r²SCAN+rVV10 predicts that La4N2S3 [Pnnm, orthorhombic] has a formation enthalpy of -2.24 eV atom⁻¹. LDA predicts that MnHfP [Pnma, orthorhombic] has a self-consistent magnetic hardness κ in LDA of 0.76, a self-consistent bound on the energy product in LDA of 52 kJ/m³ and a magnetic polarisation J (μ_0M) from DFT-LDA of 0.51 T.